{"compound": "B2Mo3", "space_group": "No. 127", "system": "(100)-oriented surface, film 6.0 angstroms in thickness", "method": "PBE", "mean distance to the closest neighbouring atom [Å]": 2.099, "extent of the slab's atomic coordinates along the surface normal [Å]": 4.721, "minimum atomic pair distance r_min [Å]": 1.782}
{"compound": "ordered ScSbSe0.5Te2.5", "space_group": "No. 8", "system": "2D sheet, 2 monolayers", "method": "PBE+D3(BJ)", "remark": "doubtful: the gap is so narrow that the bands may be crossed or inverted", "calculated minimum direct band gap [eV]": 0.274}
{"compound": "I8MgPb3", "space_group": "No. 10", "method": "revPBE+D3(BJ)", "average electron effective mass [m₀]": 0.40}
{"compound": "Cu", "system": "W at a substitutional site (W_{Cu}), sublattice concentration 1/27", "method": "PW91", "N(E) within ~0.4 eV of E_F [states/eV per atom]": 0.469}